When PbPt4Pd5 [No. 65] is calculated with PBE, the density is 15.59 g/cm³, the cohesive energy is 4.46 eV/atom and the states at Fermi level is 1.62 per eV per atom. When TlCsCl3 [No. 225] is calculated with r2SCAN+rVV10, the density is 4.37 g/cm³, the energy above competing phases is 18 meV/atom and the cohesive energy is 3.03 eV/atom.